Computed values

1. tetragonal Ni<sub>8</sub>Li in I4/mmm: r2SCAN+rVV10 density of states within about 0.2 eV of the Fermi level 1.151 states/eV per atom, spin polarisation near the Fermi level -75.64 %, largest spin moment on one atom 0.738 μB
2. VMnCoPt in Pmmm: SevenNet-0 (machine-learned potential) (remark: doubtful: it relaxed to a cell whose proportions differ from the given one's by over 8%) bulk modulus 159 GPa
3. Mg3Al in I4/mmm: DFT (PBEsol) reflectance at 589 nm 88.62 %, refractive index at 589 nm 0.990, extinction coefficient at 589 nm 5.553, refractive index at 193 nm 0.102, extinction coefficient at 193 nm 1.590
4. orthorhombic TiCoPtAl in Pmma, +0.75% [010] uniaxial strain: DFT (r2SCAN) lattice constant a 5.463 Å, lattice constant b 3.707 Å, lattice constant c 5.439 Å, density 9.917 g/cm³, mean distance to the nearest neighbour 2.557 Å, shortest distance from Pt to its first shell of neighbours 2.579 Å
5. orthorhombic Zr<sub>3</sub>Ir<sub>2</sub>PdGaAl<sub>2</sub> in Amm2: PET-MAD-S 1.6 (machine-learned potential) volume 17.3 Å³/atom
6. orthorhombic carbon dioxide (CO<sub>2</sub>) in Pnma: DD-RSH-CAM computed band gap 12.36 eV
7. monoclinic Ba<sub>2</sub>HfZrSb<sub>4</sub> in P2/m: DFT (r2SCAN) density of states within about 0.2 eV of the Fermi level 0.171 states/eV per atom
8. CuAu-type InGaP<sub>2</sub>, biaxial ε<sub>∥</sub> = +2.4%, (001) plane: PBE0@PBE computed band gap 2.21 eV [expt.: unstrained Ga0.5In0.5P (alloy, F-43m): band gap 1.9 eV (298 K, direct, random alloy (disordered Ga/In))]
9. orthorhombic MgPbZn<sub>2</sub>Te<sub>4</sub> in Amm2, at the lattice parameters of MgCdZn<sub>2</sub>Te<sub>4</sub>: DFT (r2SCAN) electron effective mass 0.20 m_e
10. monoclinic PbTi<sub>4</sub>O<sub>9</sub> in C2: DFT (r2SCAN) electron effective mass 4.05 m_e
11. Nb3Ta2Mo2 in R-3m: DFT (PBEsol) lowest optical phonon at the zone centre (negative if imaginary) 116.2 cm⁻¹
12. monoclinic FeAuAs<sub>4</sub> in P2/m: BEEF-vdW density of states within about 0.2 eV of the Fermi level 0.495 states/eV per atom
13. tetragonal SrVFeP<sub>2</sub> in I-4m2: hybrid DFT (HSE06) (remark: doubtful) magnetic moment 0.20 μB/atom
14. tetragonal PbHgSTe in I-4m2: SevenNet-l3i5 (machine-learned potential) volume 28.7 Å³/atom
15. tetragonal Cs<sub>5</sub>AuO<sub>2</sub>Se in P4/mmm, at the lattice parameters of Cs<sub>5</sub>AuO<sub>2</sub>Te: B1WC computed band gap 2.36 eV
16. tetragonal In<sub>4</sub>GaN<sub>4</sub>As in I-4m2: MACE-MPA-0 (machine-learned potential) elastic constant C44 12.03 GPa, Poisson's ratio (Hill average) 0.402, Vickers hardness (empirical estimate) 3.031 GPa, longitudinal speed of sound in a polycrystal 4.389 km/s, transverse speed of sound in a polycrystal 1.775 km/s, elastic Debye temperature 231.8 K
17. tetragonal LiHg<sub>2</sub>InSe<sub>2</sub>S<sub>2</sub> in P-4, biaxial ε<sub>∥</sub> = +1%, (001) plane: DFT (PBEsol) hole mass (harmonic mean over directions) 0.251 m_e, energy relative to the unstrained cell 0.616 meV/atom, mean in-plane stress, positive in tension 0.419 GPa
18. triclinic CuTaVO<sub>6</sub> in P1: DFT (r2SCAN) (remark: not the ground state) magnetic moment 0.11 μB/atom
19. tetragonal Sr<sub>2</sub>TeSe<sub>2</sub> in I4/mmm: DFT (PBEsol) formation energy -1.52 eV/atom
20. tetragonal PtAl<sub>4</sub>Ge in P4/mmm: BEEF-vdW density of states within about 0.2 eV of the Fermi level 0.244 states/eV per atom
21. rhombohedral HgCd<sub>3</sub>S<sub>4</sub> in R3m: AM05 (remark: doubtful: it includes the strain energy of another functional's geometry) formation energy -0.49 eV/atom
22. orthorhombic C<sub>2</sub>N<sub>2</sub>Te<sub>3</sub> in Pnma, biaxial ε<sub>∥</sub> = +3.6%, (100) plane: r2SCAN+D3(BJ) lattice constant a 9.930 Å, lattice constant b 15.18 Å, lattice constant c 4.954 Å, density 3.867 g/cm³, mean distance to the nearest neighbour 1.644 Å, shortest distance from Te to its first shell of neighbours 2.059 Å
23. gahnite (zinc aluminate), uniaxial ε_[110] = +1%, ε<sub>⊥</sub> = 0: DD-r2SCANH computed smallest direct gap 7.373 eV
24. In3GaAl2As6 in Cm, +2.4% biaxial strain in the (001) plane, other dimensions held: DFT (r2SCAN) hole mass (harmonic mean over directions) 0.123 m_e, median energy of the optical transitions 3.820 eV, energy relative to the unstrained cell 13.28 meV/atom, mean in-plane stress, positive in tension 3.338 GPa